Simulation summary

[r²SCAN+U] Pb3CrO6 (Cmc21): shear modulus = 9 GPa, Young's modulus = 26 GPa
[r²SCAN] Zr2MoSi2 (P4/mbm): shear modulus = 110 GPa, Young's modulus = 272 GPa
[r²SCAN+D4] ikunolite (Bi₄S₃): shear modulus = 15 GPa, Young's modulus = 38 GPa
[r²SCAN] monoclinic RbZn(SO₄)Cl (P2₁/c): shear modulus = 11 GPa, Young's modulus = 29 GPa
[r²SCAN+rVV10] monoclinic ScVTe₂O₈ (P2₁/c): shear modulus = 35 GPa, Young's modulus = 85 GPa
[r²SCAN] tetragonal Zr₄TaN₄ (I4/m): shear modulus = 143 GPa, Young's modulus = 359 GPa
[r²SCAN+U] Mn5(AsO4)3Cl (P63/m): shear modulus = 38 GPa, Young's modulus = 102 GPa
[r²SCAN] monoclinic Sr₄V₄O₁₁ (C2): shear modulus = 59 GPa, Young's modulus = 148 GPa
[r²SCAN] tetragonal YAu₈Al₄ (I4/mmm): shear modulus = 31 GPa, Young's modulus = 86 GPa
[r²SCAN+U] tetragonal Cu₂MgO₄ (I4₁/amd), nonmagnetic calculation: shear modulus = 28.5 GPa, Young's modulus = 76.9 GPa
[r²SCAN] tetragonal CuCrSnS₄ (P4₁22): shear modulus = 45 GPa, Young's modulus = 116 GPa
[r²SCAN] HfTiIr (Imma): shear modulus = 88 GPa, Young's modulus = 229 GPa
[r²SCAN+rVV10] triclinic In₅PbSb₃Te (P1): shear modulus = 19 GPa, Young's modulus = 48 GPa
[r²SCAN] tetragonal Rh₃Cu (I4/mmm): shear modulus = 112 GPa, Young's modulus = 291 GPa
[r²SCAN+rVV10] SrPtSb2 (Cmcm): shear modulus = 24 GPa, Young's modulus = 64 GPa
[r²SCAN+rVV10] tetragonal BaZn₂As₂: shear modulus = 30 GPa, Young's modulus = 76 GPa
[r²SCAN] ordered inverse spinel MgGa₂O₄ (P4₁22): shear modulus = 101 GPa, Young's modulus = 259 GPa
[r²SCAN+rVV10] orthorhombic CuGeAsTe (I2₁2₁2₁): shear modulus = 34 GPa, Young's modulus = 87 GPa
[r²SCAN] orthorhombic Sc₂SeS₂ (Fddd): shear modulus = 39 GPa, Young's modulus = 97 GPa
[r²SCAN] monoclinic TiVC₂ (C2/m): shear modulus = 212 GPa, Young's modulus = 513 GPa
[r²SCAN+rVV10] orthorhombic ordered Mg₀.₅Zn₀.₅S (Pna2₁): shear modulus = 25 GPa, Young's modulus = 68 GPa
[r²SCAN+rVV10] Sn2SeS (P21/m): shear modulus = 21 GPa, Young's modulus = 51 GPa
[r²SCAN] monoclinic Cu₂TiSe₃ (C2/m): shear modulus = 29 GPa, Young's modulus = 74 GPa
[r²SCAN] monoclinic Hf₃Zr₂Si₄ (P2₁/c): shear modulus = 96 GPa, Young's modulus = 237 GPa